DFT results

We ran CCSD(T)//ωB97X-D3(BJ) on gaseous MoClI (name: chloroiodomolybdenum) (remark: not checked against measurements) and found that its vertical ionization energy is 8.37 eV, its adiabatic ionization energy is 8.32 eV and its adiabatic electron affinity is 2.69 eV.

When gaseous GeEtCl2 (name: dichloro(ethyl)germanium) is calculated with CCSD(T)//ωB97X-D3(BJ) (remark: not checked against measurements), the vertical ionization energy is 8.58 eV, the adiabatic ionization energy is 7.53 eV, the vertical electron affinity is 2.06 eV, the adiabatic electron affinity is 2.87 eV and the anion vertical detachment energy is 3.48 eV.

We ran B2GP-PLYP-D3(BJ)//ωB97X-D3(BJ) on gaseous Nb(SH) (name: (sulfanyl)niobium) (remark: not checked against measurements) and found that its vertical ionization energy is 6.95 eV and its adiabatic ionization energy is 6.94 eV.

We ran B2GP-PLYP-D3(BJ)//ωB97X-D3(BJ) on gaseous GeCl2(OEt) (name: dichloro(ethoxo)germanium) (remark: not checked against measurements) and found that its vertical ionization energy is 8.95 eV, its adiabatic ionization energy is 7.84 eV, its vertical electron affinity is 2.37 eV, its adiabatic electron affinity is 3.48 eV and its anion vertical detachment energy is 4.28 eV.

We ran B2GP-PLYP-D3(BJ)//ωB97X-D3(BJ) on gaseous MoO2Cl(OEt) (name: chloro(ethoxo)dioxomolybdenum) (remark: not checked against measurements; spin-contaminated) and found that its vertical ionization energy is 11.54 eV.

When gaseous La(NH2)3 (name: triamidolanthanum) is calculated with PBE0-D3(BJ)//ωB97X-D3(BJ) (remark: not checked against measurements), the vertical ionization energy is 7.75 eV, the adiabatic ionization energy is 7.38 eV, the adiabatic electron affinity is 0.27 eV and the anion vertical detachment energy is 0.46 eV.

When gaseous TiH3Cl (name: chlorotrihydridotitanium) is calculated with ωB97M-V//ωB97X-D3(BJ) (remark: not checked against measurements), the vertical ionization energy is 11.52 eV, the adiabatic ionization energy (the cation is rearranged) is 7.72 eV, the vertical electron affinity is 1.66 eV, the adiabatic electron affinity is 2.11 eV and the anion vertical detachment energy is 2.41 eV.

We ran PBE0-D3(BJ)//ωB97X-D3(BJ) on gaseous YF3 (name: yttrium trifluoride) (remark: not checked against measurements) and found that its vertical ionization energy is 12.85 eV, its vertical electron affinity is 0.89 eV, its adiabatic electron affinity is 1.06 eV and its anion vertical detachment energy is 1.31 eV.

When gaseous Hf(NMe2)3(OH) (name: tris(dimethylamido)(hydroxo)hafnium) is calculated with r²SCAN-D4//ωB97X-D3(BJ) (remark: not checked against measurements), the vertical ionization energy is 7.06 eV and the adiabatic ionization energy is 6.72 eV.

When gaseous BS (name: boron monosulfide) is calculated with r²SCAN-D4//ωB97X-D3(BJ) (remark: not checked against measurements), the vertical ionization energy is 11.32 eV, the adiabatic ionization energy is 11.13 eV, the vertical electron affinity is 1.92 eV and the anion vertical detachment energy is 2.13 eV.

When gaseous SiBr3 (name: tribromosilyl radical) is calculated with PBE0-D3(BJ)//ωB97X-D3(BJ) (remark: not checked against measurements), the vertical ionization energy is 8.73 eV, the vertical electron affinity is 2.07 eV, the adiabatic electron affinity is 2.99 eV and the anion vertical detachment energy is 3.69 eV.

When gaseous PdO (name: palladium monoxide) is calculated with B2GP-PLYP-D3(BJ)//ωB97X-D3(BJ) (remark: not checked against measurements), the vertical ionization energy is 9.06 eV and the adiabatic ionization energy is 9.00 eV.

When gaseous SiF3(OSiH3) (name: trifluoro(siloxy)silane) is calculated with ωB97M-V//ωB97X-D3(BJ) (remark: not checked against measurements), the vertical ionization energy is 12.27 eV and the adiabatic ionization energy is 11.21 eV.

When gaseous SnMe(OMe) (name: methoxo(methyl)tin) is calculated with CCSD(T)//ωB97X-D3(BJ) (remark: not checked against measurements), the vertical ionization energy is 8.44 eV, the adiabatic ionization energy is 8.14 eV, the vertical electron affinity is 0.53 eV, the adiabatic electron affinity is 0.68 eV and the anion vertical detachment energy is 0.87 eV.

We ran B2GP-PLYP-D3(BJ)//ωB97X-D3(BJ) on gaseous La(SH) (name: (sulfanyl)lanthanum) (remark: not checked against measurements; not a one-electron transition, so may not be a spectrum's first strong band) and found that its vertical ionization energy is 5.63 eV.

When gaseous SiMe3(nBu) (name: butyltrimethylsilane) is calculated with B2GP-PLYP-D3(BJ)//ωB97X-D3(BJ) (remark: not checked against measurements), the vertical ionization energy is 9.67 eV and the adiabatic ionization energy is 8.68 eV.